r2SCAN meta-GGA gives orthorhombic Ir2 Mg2 Zr1 [Cmmm, #65] a principal EFG component V_zz at the Ir site of 3.17 ×10²¹ V/m², a η_Q(Ir) of 0.47, an Ir NQCC (absolute value) of 62.6 MHz and a highest-frequency Ir NQR line of 32.4 MHz.
r2SCAN meta-GGA predicts that monoclinic Ir1 Li1 O6 Y2 [P21/c, #14] has a principal EFG component V_zz at the Ir site of 24.6 ×10²¹ V/m², a η_Q(Ir) of 0.27, an Ir NQCC (absolute value) of 485 MHz and a highest-frequency Ir NQR line of 245 MHz.
r2SCAN meta-GGA predicts that IrIn5 [I4/mcm] has a principal EFG component V_zz at the Ir site of -1.77 ×10²¹ V/m², a η_Q(Ir) of 0.00, an Ir NQCC (absolute value) of 34.9 MHz and a highest-frequency Ir NQR line of 17.5 MHz.
r2SCAN meta-GGA gives orthorhombic Ir1 Sc1 Si2 [Pnma, #62] a principal EFG component V_zz at the Ir site of -13.5 ×10²¹ V/m² and a η_Q(Ir) of 0.43.
r2SCAN meta-GGA predicts that orthorhombic Ag5 Pt1 Sr6 [Cmmm, #65] has a principal EFG component V_zz at the Pt site of 1.13 ×10²¹ V/m² and a η_Q(Pt) of 0.25.
r2SCAN meta-GGA gives orthorhombic La4 N2 Sb1 [Cmcm, #63] a principal EFG component V_zz at the Sb site of -8.14 ×10²¹ V/m², a η_Q(Sb) of 0.20, a Sb NQCC (absolute value) of 107 MHz, a highest-frequency Sb NQR line of 31.8 MHz, a principal EFG component V_zz at the N site of -1.52 ×10²¹ V/m² and a η_Q(N) of 0.06.
r2SCAN meta-GGA predicts that orthorhombic B6 Ho2 Os1 [Pbam, #55] has a principal EFG component V_zz at the Os site of 5.86 ×10²¹ V/m², a η_Q(Os) of 0.94, an Os NQCC (absolute value) of 122 MHz and a highest-frequency Os NQR line of 69.3 MHz.
r2SCAN+rVV10 predicts that monoclinic Au1 Ba1 Te3 Y1 [P21/m, #11] has a principal EFG component V_zz at the Au site of 3.47 ×10²¹ V/m², a η_Q(Au) of 0.74, an Au NQCC (absolute value) of 46.0 MHz and a highest-frequency Au NQR line of 25.0 MHz.
r2SCAN meta-GGA gives rhombohedral B1 Pt6 Si1 Sr2 [R-3m, #166] a principal EFG component V_zz at the B site of 0.09 ×10²¹ V/m², a B NQCC (absolute value) of 0.088 MHz and a highest-frequency B NQR line of 0.044 MHz.
r2SCAN meta-GGA gives orthorhombic Ga2 Ir1 Rh1 Y2 [Pmc21, #26] a principal EFG component V_zz at the Ir site of 10.9 ×10²¹ V/m², a η_Q(Ir) of 0.23, an Ir NQCC (absolute value) of 216 MHz and a highest-frequency Ir NQR line of 109 MHz.
r2SCAN meta-GGA gives tetragonal Cu1 La5 [P4/mmm, #123] a principal EFG component V_zz at the Cu site of -1.03 ×10²¹ V/m², a Cu NQCC (absolute value) of 5.47 MHz and a highest-frequency Cu NQR line of 2.74 MHz.
r2SCAN meta-GGA predicts that tetragonal Au1 Pt1 Zn2 [P4/mmm, #123] has a principal EFG component V_zz at the Pt site of 14.4 ×10²¹ V/m², a η_Q(Pt) of 0.00, a principal EFG component V_zz at the Au site of 10.5 ×10²¹ V/m², a η_Q(Au) of 0.00, an Au NQCC (absolute value) of 139 MHz and a highest-frequency Au NQR line of 69.4 MHz.